Simulation summary

Task: estimate the PBE result for CsTlSnTe3 in Cmcm.
Answer: formation energy from the elements -0.46 eV/atom

Task: estimate the PBE result for PbK4O4 in P-1.
Answer: formation energy from the elements -1.21 eV/atom